rev-vdW-DF2//r2SCAN+rVV10 gives SiPh(OMe)3 adsorbed on β-Si3N4(0001) with 6.0 F and 6.0 NH per nm² (adsorbed as the whole molecule, 0.67 per square nanometre) (remark: not checked against measurements) an adsorption energy E_ads (negative = exothermic) of -0.67 eV.
ωB97M-V/SMD//B3LYP-D4 gives the aqueous cleavage of the Ga-P bond of Ga(OH)2(H2O)-PH2 (a cluster model of GaP) by acid hydrolysis with H3O⁺ (4 further explicit waters, etchant at 1 mol/L, hydrolysis) (remark: this method missed its lab check; the change with temperature is unreliable; the metal has fewer neighbors than in many solids, so may react far more easily than its film; the metal may hold too few waters; ωB97M-V's barriers on metals are below measured ones) a Gibbs free energy of activation ΔG‡ at 80 °C for the greatest climb from the reactants or any previously reached minimum of 71.2 kJ/mol, a log10 of the pseudo-first-order Eyring rate constant per bond in s⁻¹ at 80 °C and 1 mol/L etchant of 2.3, a Gibbs free energy of activation ΔG‡ at 160 °C for the greatest climb from the reactants or any previously reached minimum of 76.6 kJ/mol and a log10 of the pseudo-first-order Eyring rate constant per bond in s⁻¹ at 160 °C and 1 mol/L etchant of 3.7.